Simulation summary

Calculations on the gas-phase dissociative ionization e⁻ + WO(OMe)2 → W(OMe)2⁺ + O + 2 e⁻ with B2GP-PLYP-D3(BJ)//ωB97X-D3(BJ) (remark: not checked against measurements) yield a 0 K thermochemical limit for the reaction of 14.08 eV.